| Formula | Space group | Case | Method | Remark | Result |
|---|---|---|---|---|---|
| amorphous SiO2 surface with an OH density of 4.1 nm⁻² | - | reaction O-H* + HfCpCl3 → O-Hf(C5H5)Cl2* + HCl (HfCpCl3 = trichloro(cyclopentadienyl)hafnium) at a full inhibitor layer of acetic acid (bound by AcOH + OH* → C2H3O2* + H2O; 3.4 per nm²), at a gas pressure of 10 Pa, in a 1.45 nm² simulation cell | transition-state theory on optB88-vdW//r²SCAN+rVV10 | not checked against measurements; an unconfirmed saddle; one patch of a glass that a learned potential made; the separated products may be too high; the slab has a lower form; with estimated vibrations | base-10 logarithm of the per-site net rate in s⁻¹ at 150 °C, assuming no competing reactions -8.2; base-10 logarithm of the per-site net rate in s⁻¹ at 250 °C, assuming no competing reactions -7.1; base-10 logarithm of the per-site net rate in s⁻¹ at 350 °C, assuming no competing reactions -6.3 |
| amorphous HfO2 with 6.7 OH per nm² | - | reaction OH* + aniline → NHPh* + H2O, 1.19 nm² cell, gas at 10 Pa | transition-state theory on HSE06-D3(BJ)//r²SCAN+rVV10 | r2SCAN+rVV10 missed its lab check on sticking probabilities; one patch of a glass that a learned potential made | base-10 logarithm of the per-site net rate in s⁻¹ at 150 °C, assuming no competing reactions -0.9; base-10 logarithm of the per-site net rate in s⁻¹ at 250 °C, assuming no competing reactions 2.0; base-10 logarithm of the per-site net rate in s⁻¹ at 350 °C, assuming no competing reactions 2.2; base-10 logarithm of the per-site net rate in s⁻¹ at 450 °C, assuming no competing reactions 2.1 |
| W at the Σ9 (221)[1-10] symmetric tilt grain boundary in bcc Mo | - | one solute atom per 0.89 nm² | r2SCAN | not checked against measurements | segregation energy to the free surface, referenced to a substitutional solute in bulk Mo, most favourable site on either fracture surface (negative favours segregation) 0.01 eV |
| adsorbed RhF3 on Rh(111) | - | - | rev-vdW-DF2 | some starts fell apart, so it may be short-lived | ΔE_ZPE,ads 0.03 eV; net adsorbate charge (Bader partitioning of the electron density) -0.75 e; adsorbate-induced work function change, one adsorbate per 1.01 nm² 1.14 eV; top harmonic vibrational frequency of the adsorbed species 586 cm^-1 |
| the aqueous conversion of [In(C2O4)2(H2O)2]⁻ (distorted octahedral, singlet, ligand bound by 4 carboxyl O) to [In(C2O4)2(H2O)3]⁻ (pentagonal bipyramidal, singlet, ligand bound by 4 carboxyl O) | - | balanced by liquid water; ligand, in any protonation state: oxalate | r²SCAN-D4/SMD//B3LYP-D4 with no outer waters | not checked against measurements | standard Gibbs free energy change at 25 °C 9.4 kJ/mol |
| low-density amorphous InGaZnO4 (5.53 g/cm³) | - | O atom (neighbours Ga at 1.85 Å (which has 4 O), Ga at 1.88 Å (4 O), In at 2.11 Å (5 O); 2.6 Å from the defect) at an O vacancy holding one H (charge -1; as H on metal; the missing O was bonded to 2 In and 1 Ga; nearest metals Ga at 2.0 Å, In at 2.6 Å, In at 2.9 Å, Ga at 2.9 Å and Zn at 3.3 Å) | LAK ΔSCF on r²SCAN geometries | not checked against measurements; a learned potential made the glass; metals trap two of the electrons, and in HSE06 such forms are almost never as stable as charge +1; without the cell's charged background, about 0.2 eV higher per unit of positive charge | XPS chemical shift ΔEb of the O 1s level relative to its mean in the defect-free film 0.24 eV |
| gaseous Ni(CO) | - | name: carbonylnickel | B2GP-PLYP-D3(BJ)//ωB97X-D3(BJ) | not checked against measurements; the double hybrid and the other functionals disagree | vertical IP 8.94 eV |
| MoSi2 (molybdenum disilicide) | #139 | unsupported (110) film with a thickness of 0.68 nm, made, 3 atomic layers thick, top surface covered by an ordered nitrogen overlayer at 5.6 atoms nm⁻², T = 300 K, current ∥ [1-10] | r2SCAN | not checked against measurements | width-normalized ballistic conductance at ΔEF = -0.2 eV 3.93 G₀/nm; width-normalized ballistic conductance at ΔEF = -0.1 eV 3.62 G₀/nm; width-normalized ballistic conductance at ΔEF = +0.1 eV 2.95 G₀/nm; width-normalized ballistic conductance at ΔEF = +0.2 eV 2.51 G₀/nm |